{"formula": "trigonal Si₂CGe", "sg": "P3m1", "xc": "revPBE", "D(E) averaged from about 0.4 eV below to about 0.4 eV above E_F [states/eV per atom]": 0.178}
{"formula": "tetragonal Ru₂SnPb₃O₉", "sg": "P4/mmm", "xc": "PBEsol", "D(E) averaged from about 0.4 eV below to about 0.4 eV above E_F [states/eV per atom]": 0.370, "spin polarization near the Fermi level [%]": -17.30}
{"formula": "tetragonal Al₁₁Ta₂Ti₃", "sg": "P4mm", "xc": "r2SCAN", "D(E) averaged from about 0.4 eV below to about 0.4 eV above E_F [states/eV per atom]": 0.366}
{"formula": "Cu2FeSe3", "sg": "P-6m2", "xc": "AM05", "remark": "not the ground state", "D(E) averaged from about 0.4 eV below to about 0.4 eV above E_F [states/eV per atom]": 0.735, "spin polarization near the Fermi level [%]": -59.43, "highest spin magnetic moment among all atomic sites [μ_B]": 3.138}
{"formula": "Ge2BiSb3Te8", "sg": "R3m", "case": "+0.5% biaxial strain in the (0001) plane", "xc": "PBE", "D(E) averaged from about 0.4 eV below to about 0.4 eV above E_F [states/eV per atom]": 0.417, "elastic strain energy [meV atom⁻¹]": 0.336, "average in-plane stress (tensile positive) [GPa]": 0.321}
{"formula": "Mn3NiCu2Al6", "sg": "P2/m", "case": "at 6 GPa", "xc": "LDA", "D(E) averaged from about 0.4 eV below to about 0.4 eV above E_F [states/eV per atom]": 0.523, "spin polarization near the Fermi level [%]": -28.41, "highest spin magnetic moment among all atomic sites [μ_B]": 1.908}
{"formula": "orthorhombic Ti₂NbHfO₈", "sg": "Pmmm", "case": "-3.6% biaxial strain in the (001) plane, other dimensions held", "xc": "r2SCAN", "D(E) averaged from about 0.4 eV below to about 0.4 eV above E_F [states/eV per atom]": 0.340, "elastic strain energy [meV atom⁻¹]": 66.64, "average in-plane stress (tensile positive) [GPa]": -28.14}
{"formula": "cubic Ga₄Cr", "sg": "Im3̄m", "xc": "PBE", "D(E) averaged from about 0.4 eV below to about 0.4 eV above E_F [states/eV per atom]": 0.140}
{"formula": "monoclinic Pd₃Pt₄CoSi₈", "sg": "Pm", "case": "+3.6% uniaxial strain along [100]", "xc": "SCAN", "D(E) averaged from about 0.4 eV below to about 0.4 eV above E_F [states/eV per atom]": 0.252}
{"formula": "monoclinic Zn₂LiO₃", "sg": "C2/c", "case": "on the lattice of LiMn2O3", "xc": "PBE", "remark": "doubtful", "D(E) averaged from about 0.4 eV below to about 0.4 eV above E_F [states/eV per atom]": 0.519}
{"formula": "monoclinic ordered Zr₀.₅Ti₀.₅GeSi", "sg": "P2", "xc": "LDA", "D(E) averaged from about 0.4 eV below to about 0.4 eV above E_F [states/eV per atom]": 0.375}
{"formula": "rhombohedral NiCoVSi₃", "sg": "R3m", "case": "+3.6% uniaxial strain along [0001]", "xc": "BLYP", "D(E) averaged from about 0.4 eV below to about 0.4 eV above E_F [states/eV per atom]": 0.552}
{"formula": "Ti3W2Al11", "sg": "P4mm", "xc": "PBE", "remark": "doubtful: the average over energy may be far from the value at the Fermi level itself, and can even change the other way", "D(E) averaged from about 0.4 eV below to about 0.4 eV above E_F [states/eV per atom]": 0.416}
{"formula": "cubic SnTe₂", "sg": "Fd3̄m", "xc": "PBE", "D(E) averaged from about 0.4 eV below to about 0.4 eV above E_F [states/eV per atom]": 0.618}
{"formula": "hexagonal Co₆HfGe₆", "sg": "P6/mmm", "case": "+1.2% biaxial strain in the (0001) plane", "xc": "PBE", "D(E) averaged from about 0.4 eV below to about 0.4 eV above E_F [states/eV per atom]": 0.692}
{"formula": "covellite CuS", "case": "+2.4% uniaxial strain along [0001]", "xc": "r²SCAN+D3(BJ)", "D(E) averaged from about 0.4 eV below to about 0.4 eV above E_F [states/eV per atom]": 0.283, "elastic strain energy [meV atom⁻¹]": 4.835, "uniaxial stress (+ tensile, − compressive) [GPa]": 3.971}
{"formula": "CuZn5O6", "sg": "P3m1", "xc": "PBE", "remark": "doubtful", "D(E) averaged from about 0.4 eV below to about 0.4 eV above E_F [states/eV per atom]": 0.249, "spin polarization near the Fermi level [%]": -31.13}
{"formula": "spinel Ti₂LiO₄", "case": "+0.75% biaxial strain in the (001) plane", "xc": "RPBE", "D(E) averaged from about 0.4 eV below to about 0.4 eV above E_F [states/eV per atom]": 0.371, "elastic strain energy [meV atom⁻¹]": 0.744, "average in-plane stress (tensile positive) [GPa]": 1.318}
{"formula": "TaWSe4", "sg": "P-3m1", "xc": "LDA", "D(E) averaged from about 0.4 eV below to about 0.4 eV above E_F [states/eV per atom]": 0.339}
{"formula": "orthorhombic W₃NbSe₈", "sg": "Pmm2", "case": "-2% uniaxial strain along [100]", "xc": "GFN1-xTB (tight binding)", "D(E) averaged from about 0.4 eV below to about 0.4 eV above E_F [states/eV per atom]": 0.306, "elastic strain energy [meV atom⁻¹]": 3.541, "uniaxial stress (+ tensile, − compressive) [GPa]": -3.137}
{"formula": "orthorhombic MoW₂TaSe₈", "sg": "Pmm2", "xc": "r2SCAN", "D(E) averaged from about 0.4 eV below to about 0.4 eV above E_F [states/eV per atom]": 0.304}
{"formula": "orthorhombic NiCo₁₁Mo₂Ta₂", "sg": "Amm2", "case": "-1.5% biaxial strain in the (001) plane", "xc": "PBE", "D(E) averaged from about 0.4 eV below to about 0.4 eV above E_F [states/eV per atom]": 0.887, "spin polarization near the Fermi level [%]": -4.60, "highest spin magnetic moment among all atomic sites [μ_B]": 0.234}
{"formula": "orthorhombic Co₁₂NbTi₃", "sg": "Cmmm", "case": "at 5 GPa", "xc": "vdW-DF-C09", "D(E) averaged from about 0.4 eV below to about 0.4 eV above E_F [states/eV per atom]": 1.220}
{"formula": "Fe6SnPb2Si3", "sg": "P3m1", "xc": "revPBE", "D(E) averaged from about 0.4 eV below to about 0.4 eV above E_F [states/eV per atom]": 0.953, "spin polarization near the Fermi level [%]": -51.42, "highest spin magnetic moment among all atomic sites [μ_B]": 1.300}